compound  symmetry  system  theory  remark  energy relative to the P3m1 order with 12% unlike pairs [meV/atom]
trigonal WMoN2  P-3m1  -  SCAN  doubtful: it includes the strain energy of another functional's geometry  0.489
trigonal ZrCr2MoN4  P3m1  P3m1 order with 6% unlike pairs  MACE-MPA-0 (machine-learned potential)  -  7.491